We ran r2SCAN meta-GGA on a regular Si atom (as a self-trapping site) near the interface of amorphous HfO2 on amorphous SiO2 (2.9 Å into the amorphous SiO2 from interface 1, at a site bonded to 4 O, Fermi level at the VBM of amorphous HfO2) (remark: one site in one model; a nearby site is lower; not converged with the cell's size; not checked against measurements) and found that its formation energy from the neutral site as built (charge -2) is 10.36 eV.
When a regular Zn atom (as a self-trapping site) near the interface of amorphous HfO2 on amorphous InGaZn4O7 (6.8 Å into the amorphous InGaZn4O7 from interface 1, at a site bonded to 4 O, Fermi level at the VBM of amorphous InGaZn4O7) is calculated with HISS (remark: one site in one model; not checked against measurements), the formation energy from the neutral site as built (charge 0) is 0.00 eV.